Calculations on Sn₃Te in P4/mmm with r2SCAN+rVV10 yield a G of 30 GPa and a tensile modulus of 75 GPa.
Calculations on MoAl4 in Cm with linear response in r2SCAN yield an EPC constant λ (r2SCAN, SOC-corrected where applicable) of 0.41.